(101) surface of α-cristobalite SiO2 with 4.9 Q³ silanols/nm², band of the rock of CH3 bonded to C (2 modes per cell) at the reacting site after the step O-H* + Ru(EtCp)(dmpd) → O-Ru(EtCp)* + Hdmpd (dmpd = 2,4-dimethylpentadienyl), 1.6 nm² cell / r2SCAN+rVV10 (remark: the product may have lower forms) / contribution of the assigned motion to the band 40 %